compound, symmetry, functional, mean distance from S to its 7 nearest neighbours [Å], mean distance from Se to its 7 nearest neighbours [Å]
Sr5N2SeS, Cm, DFT (r2SCAN), 3.099, 3.145